Simulation summary

crystal	symmetry	theory	remark	energy of formation [eV/atom]	experimental value
NaLiTa2O6	R3	RPBE	doubtful: it includes the strain energy of another functional's geometry	-2.52	-
RuCoNiSi6	Imm2	PET-OMat-S (machine-learned potential)	-	-0.38	-
LuAgSeTe	R3m	RPBE	doubtful: it includes the strain energy of another functional's geometry	-0.90	-
lead monoselenide	P63/mmc	r2SCAN	-	-0.56	PbSe (Fm-3m): formation enthalpy = -102.9 kJ/mol (298 K)
HfSiC2	P63mc	PBEsol	-	-0.03	-
BaCa2Sn3O9	P4/mmm	SCAN	doubtful: it includes the strain energy of another functional's geometry	-2.40	-
SrCaTi2O6	Amm2	PBE	-	-3.14	-
InGaAl2Sb4	P3m1	PBEsol	-	-0.08	-